H2 adsorbed on a-Al2O3 (7.2 OH/nm²) bearing O-WF5* from O-H* + WF6 → O-WF5* + HF (slab cell with a surface area of 1.11 nm²) was studied in r2SCAN+rVV10 (remark: not checked against measurements; one patch of a glass that a learned potential made; the precursor's own reaction is doubtful; the slab has a lower form), where its non-dissociative adsorption energy (negative if bound) equals -0.15 eV.
Within PBE0-D3(BJ)/SMD//B3LYP-D4, the aqueous reaction CH3C(O)OOH + SiH2(OH)(SiH2PH2) → CH3COOH + SiH2(OH)(OSiH2PH2) (undissociated molecules at 1 mol/L in pure water, no explicit solvent) (remark: checked against only a few measurements) is found to have a ΔG_rxn at 25 °C of -508.9 kJ/mol.
Within HSE06 ΔSCF on r2SCAN geometries, oxygen on a lattice site (OC) in diamond (C) (charge -2, atom: C with 3 C at 1.45 to 1.46 Å, 2.1 Å from the defect) (remark: such values missed their lab check) is found to have a change in carbon 1s binding energy from its perfect-crystal value of -5.94 eV.
Within HSE06 on r2SCAN geometries, an In atom (bonded to 5 O; to 6 O without the defect; 2.92 Å from the defect) at interstitial H (charge -1; as a hydroxyl; nearest metals Ga at 2.4 Å, In at 2.4 Å, In at 2.7 Å, Ga at 2.9 Å and In at 2.9 Å) in a-InGaZnO (In:Ga:Zn = 5:1:3) (remark: such values missed their lab check, which had only other elements; a learned potential made the glass; the structure isn't a minimum in HSE06; metals trap two of the electrons, and in HSE06 such forms are almost never as stable as charge +1; includes a lasting rearrangement of the glass) is found to have a ¹¹⁵In NMR quadrupolar coupling parameter C_Q of -295 MHz.
Within r2SCAN, low-density amorphous InGaZnO4 (mass density 4.75 g/cm³) containing an H_i defect (sample-averaged, Fermi level at the conduction band minimum (n-type limit), ½H2 reference) (remark: a learned potential made the glass; not checked against measurements) is found to have a formation energy at the most stable site in charge state +1 of -1.13 eV and a most-stable-site formation energy (charge -1, only hydridic H counted at -1) of 0.29 eV.
Within TASK on r2SCAN geometries, GaN (P63mc) with O on 6.25% of the N sites (2.7×10²¹ cm⁻³) (periodic array of neutral dopants, at the undoped r2SCAN lattice, no spin-orbit coupling) (remark: the same calculation in HSE06 missed its lab check) is found to have a theoretical doping-induced band gap change between the host-like band edges of -0.377 eV.
the gas-phase reaction AlH2(MeCp) → AlH + cyclo[C(CH3)CHCH2CHCH] was studied in optB88-vdW//PBE0-D3(BJ) (remark: the same calculation in ωB97M-V missed its lab check on main-group barriers; the saddle lies below the separated products; a bond opens before this saddle, over an unknown barrier), where its ΔH‡ at 298 K for one step equals 185.9 kJ/mol.
The etch step *PtBr + *Br → PtBr2(g) (the Pt is an adatom, and takes Br from the terrace) on Pt(111) with 0.9 Br per nm² on its terrace (1.07 nm² cell) was studied in r2SCAN+rVV10 (remark: its electronic state is in doubt), where its Pt-Br separation at the saddle point (bond formed in the reaction) equals 3.05 angstrom, its length of the shortest of 3 scissile Pt-Br bonds in the transition-state geometry equals 2.51 angstrom, its Pt–Br separation at the saddle point (longest of 3 bonds broken in the reaction) equals 4.33 angstrom and its ν_imag of the transition state (lower bound) equals 60 cm^-1.